DFT results

Compound & Case & Method & Remark & Shortest S-Ni bond length between adsorbate and surface [Å] \\
\hline
MeSH adsorbed on bare NiSi(010), in the setting Pnma, whose b is the shortest axis & coverage 0.89 per nm², intact & rev-vdW-DF2 & may include a relaxation of the slab itself; the thin slab distorts; the surface is metastable, as it has a lower form; at best metastable, as a reacted form is lower in r2SCAN+rVV10 & 2.28 \\
BuSH adsorbed on bare NiAl(110) & molecular adsorption, coverage 1.08 nm⁻² & rev-vdW-DF2 & - & 2.28 \\